First-principles data

According to ωB97M-V/SMD//B3LYP-D4 with no outer waters, [VO(C2HO4)(OH)(H2O)2]+ in aqueous media (distorted octahedral, singlet, ligand bound by 2 carboxyl O, protonated at carboxyl O; ligand, in any protonation state: oxalate) has a lowest Wiberg bond order from V to the ligand's carboxyl O of 0.30, a highest Wiberg bond order from V to the ligand's carboxyl O of 0.56, a Wiberg bond order from V to oxo of 2.20, a Wiberg bond order from V to hydroxide of 1.15, a lowest Wiberg bond order from V to water of 0.16 and a highest Wiberg bond order from V to water of 0.40.